{"compound": "2H-aluminium nitride", "system": "Ge-for-Al substitution (Ge_Al), q = +1, defect density 1×10²⁰ cm⁻³, without phonon-carrier scattering, orientational average", "method": "r²SCAN + T-matrix and Boltzmann transport", "remark": "this method missed its lab check on dopants that give free carriers; the defect's scattering is probably a little low", "lattice thermal conductivity κL at 300 K including only the force-constant perturbation of the defect [W m-1 K-1]": 326}
{"compound": "amorphous ZrF4", "system": "reaction ZrCl2* + F* + SiCl4(g) → ZrCl3* + SiFCl3(g) at a top Zr atom (originally bonded to 6 F), 1.39 nm² cell", "method": "rev-vdW-DF2//r²SCAN+rVV10", "remark": "not checked against measurements; a state may be metastable; one site of one small amorphous model", "ΔE_rxn for the ligand-uptake step [eV]": 0.30}
{"compound": "Mo(CH2CHCH2)Cp(CO)2 adsorbed on Mo(110) precovered with 1.7 (Cp) per nm²", "system": "periodic surface cell of 1.75 square nanometres", "method": "rev-vdW-DF2", "remark": "an adsorbed state may be short-lived", "net QTAIM charge on the adsorbate [e]": -2.89, "ΔΦ_ads [eV]": -0.20, "highest harmonic wavenumber of the adsorbate [cm^-1]": 3167}
{"compound": "the reaction Al(C2H5)3* + CuCl* → Al(C2H5)3Cl* + Cu* on Al-terminated θ-CuAl2(001)", "method": "rev-vdW-DF2", "remark": "this method missed its lab check; further bonds break past the saddle", "ETS − EIS, with the reactants adsorbed separately as the initial state [eV]": 0.45}
{"compound": "amorphous gallium zinc oxide (1:1 Ga:Zn) with one O replaced by F", "system": "at an O site with original Ga–O bonds of 1.92 and 1.96 Å and Zn–O bonds of 2.00 and 2.21 Å", "method": "HISS", "remark": "a learned potential made the glass; not checked against measurements; one site in one model; the ion has left its site, so it's more like an interstitial near a neutral vacancy", "(+/-) defect level below the bottom of the conduction band [eV]": -0.16}
{"compound": "oxygen-deficient Zn-doped rutile TiO2 (1 Ti-site Zn and 1 O vacancy in 12 f.u.)", "system": "lowest arrangement found, stress-free, space group Pm, the ideal rutile cell's axes a ≤ b, single domain at 0 K and fixed strain", "method": "PBEsol", "remark": "the same calculation in r2SCAN+rVV10 missed its lab check; a very soft mode makes the permittivity uncertain along one axis; the cell is polar, so this may be a frozen ferroelectric's response; undoped rutile TiO2 comes out much too soft", "average static permittivity ⟨εs⟩": 207, "static εr (E ∥ a)": 110, "b-axis static dielectric constant": 110, "static relative permittivity along the c axis": 399}
{"compound": "a-Ta2O5 with an OH site density of 4.7 sites/nm²", "system": "bis(ethylcyclopentadienyl)ruthenium adsorbed on a full inhibitor layer of acetic acid (bound by AcOH + OH* → C2H3O2* + H2O; 3.9 per nm²), less one molecule per cell,, 1.27 nm² periodic slab model", "method": "ωB97M-V//r²SCAN+rVV10", "remark": "not checked against measurements; includes a rearrangement of the surface; one patch of a glass that a learned potential made; the slab has a lower form", "adsorption energy for molecular (undissociated) adsorption, negative if favorable [eV]": -1.58}
{"compound": "Fe-doped antipolar orthorhombic Pbca ZrO2 with 18.8% Fe on the cation sites and 4.69% charge-compensating O vacancies on the O sites", "system": "fully relaxed, single Zr26Fe6O61 SQS", "method": "r²SCAN+rVV10", "remark": "not checked against measurements", "relative energy with respect to the ferroelectric Pca2_1 phase [meV per formula unit]": -11.3}
{"compound": "addition MoO2F2(g) + Si2H6(g) → MoO(SiH3O)(SiH3)F2(g)", "method": "PW6B95-D3(BJ)//ωB97X-D3(BJ)", "remark": "not checked against measurements", "activation enthalpy at 298 K relative to the separated reactants on the singlet surface [kJ mol⁻¹]": 100.3}
{"compound": "clean Si(001)-2×1, with one Ga atom just under the site", "system": "reaction AsH3(g) → AsH2* + H* (dissociative adsorption) at the two atoms of one dimer (bare Si and bare Si), 2.36 nm² cell", "method": "transition-state theory on r²SCAN+rVV10", "remark": "this method missed its lab check on barriers", "log10 of the number of barrier crossings per second per free site from the gas at 1 Torr, 600 °C": 4.4, "log10 of the number of barrier crossings per second per free site from the gas at 1 Torr, 800 °C": 4.1, "log10 of the number of barrier crossings per second per free site from the gas at 1 Torr, 1000 °C": 3.9}
{"compound": "zinc-blende GaAs", "space_group": "F-43m", "system": "K on Ga's site, charge -2, K relaxed off the site, no free-carrier scattering, 1e20 defects/cm³", "method": "PBEsol (partly with r²SCAN force constants) + T-matrix and Boltzmann transport", "remark": "the same calculation in r2SCAN missed its lab check on dopants that give free carriers; the defect's scattering is probably a little low; from a small supercell, whose images affect the defect strongly; rough, as an atom is too loosely held to be harmonic", "lattice thermal conductivity κL at 300 K including only the force-constant perturbation of the defect [W m-1 K-1]": 12.6}
{"compound": "yttrium aluminum nitride (YAl3N4)", "space_group": "Cm", "system": "B-for-Al substitution (B_Al), ordered alloy, Wyckoff position 2a, coordinated by 4 N at an average distance of 1.92 Å", "method": "r2SCAN", "remark": "this charge state isn't settled", "distance between B and its nearest neighbor N in the +3 charge state [Å]": 1.47, "off-center distance of the B dopant, charge state +3 [Å]": 0.33, "distance between B and its nearest neighbor N in the +1 charge state [Å]": 1.46, "off-center distance of the B dopant, charge state +1 [Å]": 0.74}